First-principles data

Formula & Space group & Case & Functional & Remark & Common logarithm of the equilibrium I-to-host atom ratio in solid solution at 100 °C & Common logarithm of the equilibrium I-to-host atom ratio in solid solution at 400 °C & Common logarithm of the equilibrium I-to-host atom ratio in solid solution at 800 °C \\
\hline
iridium & Fm-3m & interstitial I atom, HI and H2 partial pressures of 1 bar each, compound formation neglected & RPBE on rescaled r2SCAN geometries & not checked against measurements; the small cell strains the interstitial, raising its energy & -172.1 & -98.1 & -63.8 \\
tungsten & Im-3m & one iodine atom captured by a single vacancy, vacancies in thermal equilibrium, HI and H2 partial pressures of 1 bar each, neglecting compound formation & r2SCAN meta-GGA & not checked against measurements & -78.1 & -45.7 & -30.6 \\
titanium nitride & Fm-3m & interstitial I atom, host N forced off its site and replaced there by I, exposed to 1 bar I2 gas, compound formation suppressed & PBEsol on rescaled r2SCAN geometries & not checked against measurements; the small cell strains the interstitial, raising its energy & -197.3 & -111.4 & -71.6 \\
Cu & Fm-3m & I trapped at a vacancy, vacancies in equilibrium, under 1 bar of I2, if no compound forms & RPBE on rescaled r2SCAN geometries & not checked against measurements & -43.4 & -26.1 & -18.0 \\